First-principles data

[r²SCAN, from the Fermi surface] Mn3Co4Ge (R-3m): average plasma frequency = 2.73 eV
[r²SCAN, from the Fermi surface] Fe4Al3 (P1): average plasma frequency = 1.45 eV
[r²SCAN, from the Fermi surface] YCu4Si3 (P4/mmm): average plasma frequency = 6.05 eV
[r²SCAN, from the Fermi surface] La4PtCu3 (Pmm2): average plasma frequency = 3.41 eV
[r²SCAN, from the Fermi surface] TaRhSi (Pnma): average plasma frequency = 1.73 eV
[r²SCAN, from the Fermi surface] MnAl3 (I4/mmm): average plasma frequency = 3.99 eV
[r²SCAN, from the Fermi surface] HfIr2 (I4_1/amd): average plasma frequency = 4.77 eV
[r²SCAN, from the Fermi surface] Co4Ga3Ge (R3): average plasma frequency = 2.32 eV
[r²SCAN, from the Fermi surface] Fe2Co3Al (Cmmm): average plasma frequency = 5.51 eV
[r²SCAN, from the Fermi surface] CoCu3Al4 (Im-3m): average plasma frequency = 5.81 eV
[r²SCAN, from the Fermi surface] ReNi (Pm-3m): average plasma frequency = 7.08 eV
[r²SCAN, from the Fermi surface] tetragonal TiRh: average plasma frequency = 5.38 eV
[r²SCAN, from the Fermi surface] GdHfRh2 (Fm-3m): average plasma frequency = 5.98 eV
[r²SCAN, from the Fermi surface] Co3AlSi5 (Imm2): average plasma frequency = 5.89 eV
[r²SCAN, from the Fermi surface] GdCo2Si2 (I4/mmm): average plasma frequency = 3.15 eV
[r²SCAN, from the Fermi surface] tetragonal Fe2B (I4/mcm): average plasma frequency = 4.38 eV
[r²SCAN, from the Fermi surface] Rh3Cu5 (R-3m): average plasma frequency = 5.21 eV